orthorhombic Sc4O4Se3 (No. 38)
functional: r2SCAN with spin–orbit coupling
remark: The undoped crystal's own electrons and holes change the coefficient by 10 μV/K or more up to 10¹⁸ per cm³ at 900 K, and the second set's often at heavier doping and lower temperature too. Those values hang on the gap, and on giving electrons and holes the same relaxation time. r2SCAN usually makes a gap too narrow. HSE06 gives these bands a gap of 1.39 eV
intrinsic σ/τ at 600 K: 0.0029 ×10¹⁸ per Ω m s
intrinsic σ/τ at 900 K: 0.10 ×10¹⁸ per Ω m s

orthorhombic InAl4Sb5 (No. 44)
functional: r2SCAN with spin–orbit coupling
intrinsic σ/τ at 600 K: 8.8e-05 ×10¹⁸ per Ω m s
intrinsic σ/τ at 900 K: 0.0079 ×10¹⁸ per Ω m s

β′-arsenic tritelluride
functional: DFT-HSE06
intrinsic electrical conductivity in the most conductive direction divided by the relaxation time at 300 K: 2.7e-05 ×10¹⁸ per Ω m s
intrinsic electrical conductivity in the most conductive direction divided by the relaxation time at 600 K: 0.038 ×10¹⁸ per Ω m s
intrinsic electrical conductivity in the most conductive direction divided by the relaxation time at 900 K: 0.56 ×10¹⁸ per Ω m s
second-largest eigenvalue of the σ/τ tensor at zero doping and 300 K: 2.5e-05 ×10¹⁸ per Ω m s
second-largest eigenvalue of the σ/τ tensor at zero doping and 600 K: 0.032 ×10¹⁸ per Ω m s
second-largest eigenvalue of the σ/τ tensor at zero doping and 900 K: 0.45 ×10¹⁸ per Ω m s

weberite-type Ag2Te2O7
functional: r2SCAN with spin–orbit coupling
remark: The undoped crystal's own electrons and holes change the coefficient by 10 μV/K or more up to 10²¹ per cm³ at 300 K, up to 10²¹ at 600 K and up to 10²¹ at 900 K, and the second set's often at heavier doping and lower temperature too. Those values, of which some even have their sign reversed, hang on the overlap, and on giving electrons and holes the same relaxation time. r2SCAN can close a real gap. HSE06 gives these bands a gap of 0.65 eV; The holes are so heavy that they may hop rather than move in bands, which the calculation assumes
intrinsic σ/τ at 300 K: 5.7 ×10¹⁸ per Ω m s
intrinsic σ/τ at 600 K: 12 ×10¹⁸ per Ω m s
intrinsic σ/τ at 900 K: 19 ×10¹⁸ per Ω m s